Calculated properties

Formula  Symmetry  Method  Theoretical band gap by G0W0, before the exciton [eV]
Y7As3Se6  C2/m  G0W0@r²SCAN, before the exciton  0.94
LaTiSbO6  P2/m  G0W0@r²SCAN, before the exciton  4.45
ZnAl2O4 spinel  -  G0W0@r²SCAN, before the exciton  7.19